| Compound | Method | Relative weight of four-phonon processes in the scattering of heat-conducting phonons at 300 K (r2SCAN+U Boltzmann transport) [%] | Λ_50 (r2SCAN+U phonon BTE, 300 K) [nm] |
|---|---|---|---|
| rutile MnF₂ | r²SCAN+U | 16 | 12.0 |